DFT results

We ran r²SCAN on a neutral Ba vacancy in Ba2Ag12In7 (P-6) and found that its change of the net moment by a vacancy is 0.00 μB.
When CuUF6 (R-3, No. 148) is calculated with r2SCAN+rVV10, the shear modulus is 12 GPa and the Young's modulus is 30 GPa.
When pyrochlore Bi2Sn2O7 is calculated with G0W0 from r2SCAN, the theoretical band gap by G0W0 is 4.09 eV. Experimentally, Bi2Sn2O7 (phase not stated) has an optical gap of 2.79 eV (powder, direct-transition Tauc plot, UV-vis diffuse reflectance).
When Cu19Ge (P4/mmm, No. 123) is calculated with r²SCAN, the volume is 12 Å³/atom.
We ran r2SCAN+rVV10 on ZrTaN (P4/nmm, No. 129) and found that its net magnetic moment is 0.0 μB/atom.
When HfZrO4 (Cmmm, No. 65) is calculated with r²SCAN, the density is 7.27 g/cm³, the energy above competing phases is 54 meV/atom and the cohesive energy is 7.63 eV/atom.
When oxygen in an interstitial position (O_i) in Sc2InN (P63/mmc, No. 194) is calculated with r²SCAN, the binding energy of one added O atom is 4.31 eV, the volume that one added O atom takes up is 8.6 Å³ and the change of the cell's net moment with one O atom added is 0.00 μB.
When Gd3Pt (Pnma) is calculated with r²SCAN, the volume is 29 Å³/atom.